DFT results

1. Br4Gd2O2Sn in Imm2: r2SCAN+rVV10 volume 24.0 Å³ per atom
2. AgHf2Re in P4/mmm: linear response in PBEsol electron-phonon coupling λ 0.43